Calculated properties

Task: estimate the r2SCAN result for Mo₃Si (space group Pm3̄n) (Cr3Si-type structure, in shear on (001) along [010], other stresses relaxed) (remark: not checked against measurements; in r2SCAN an instability sets in before the peak).
Answer: engineering shear strain γ at the ideal shear strength 35 %